Simulation summary

crystal & space group & system & functional & remark & substitution energy E$_{sub}$ [eV] \\
\hline
Ta$_2$Nb$_2$AsP$_3$ & C2 & tin substitutional on arsenic, 1 in 4 & DFT (PBE) & doubtful: it includes the strain energy of another functional's geometry & 3.12 \\
Fe$_7$Co & Im-3m & platinum substitutional on cobalt, 1 in 4 & DFT (PBE) & - & -0.28 \\
MoSSe & P-6m2 & P substituting for Se (site 1 of 2), 1 in 12 & MACE-MPA-0+D3(BJ) (machine-learned potential) & - & 1.12 \\
Nb$_2$WMoS$_8$ & Pmm2 & indium substitutional on niobium (site 2 of 2), 1 in 4 & r2SCAN meta-GGA & doubtful: it includes the strain energy of another functional's geometry & 4.15 \\
Ag$_9$In$_2$Sn & P2/m & lithium substitutional on silver (site 4 of 4), 1 in 18 & DFT (PBEsol) & - & -0.70 \\
BaSrTi$_2$O$_6$ & P4mm & iron substitutional on titanium (6-fold site), 1 in 6 & DFT (PBE) & - & 6.37 \\
CdH$_2$O$_2$ & - & nitrogen substitutional on oxygen in a sheet, 1 in 14 & DFT (PBEsol) & - & 4.49 \\
Ge3Si3N8 & R3 & Se substituting for N (next to 3 Si), 1 in 16 & DFT (PBE) & doubtful: it includes the strain energy of another functional's geometry & 4.05 \\